Cd7S4TeSe2 [Cm] by r2SCAN meta-GGA -> electron effective mass m* 0.12 m₀